First-principles data

We ran PET-OMAD-S (machine-learned potential) on In₂SnSe₄ (C2/m) and found that its bulk modulus is 42 GPa.
When Ba₆GeO₈ (Fm3̄m) is calculated with PET-OMat-S+D3(BJ) (machine-learned potential), the bulk modulus is 76 GPa.